DFT results

Formula, Case, Functional, Remark, "Layer-averaged cation Bader charge (cation layer 1 from the surface, mean of top and bottom) [e]", "Layer-averaged cation Bader charge (cation layer 2 from the surface, mean of top and bottom) [e]", "Layer-averaged cation Bader charge (cation layer 3 from the surface, mean of top and bottom) [e]"
freestanding (100)-oriented monoclinic ZrO2 (P21/c) thin film with a thickness of 6 cation layers, NH3 uptake: 2 per 28 Å² per face, r2SCAN+rVV10, not checked against measurements, 2.61, 2.67, 2.67